Crystal & Theory & Remark & d$_{TS}$(ad–W), shortest, lowest-barrier hop [angstrom] & Height h at the TS of the most favorable hop, above the top atom of the clean surface [angstrom] & Bader charge at the transition state for the most favourable hop [e] & Absolute Hirshfeld spin moment of the adatom at the saddle point of the easiest hop [μ_B] \\
\hline
Mo/W(100) (single adatom) & r²SCAN+rVV10 & the slab's magnetism may be an artefact & 2.31 & 1.11 & -0.09 & 0.38 \\